Simulation summary

OSi2≡Si• centre near the SiO2 interface on Si(001) (model 3), 0.7 Å into the Si from interface 2, total charge 0, reaction: Si-H + H′2 → Si-H′ + HH′ by r2SCAN + harmonic transition-state theory (remark: one path at one site in one model; the products have a lower arrangement; only H's modes are counted; no tunnelling; the same calculation in HSE06 missed its lab check) => kinetic isotope effect on the reverse rate, hydrogen over deuterium (at 125 °C) 2.4, kinetic isotope effect on the reverse rate, hydrogen over deuterium (at 400 °C) 2.1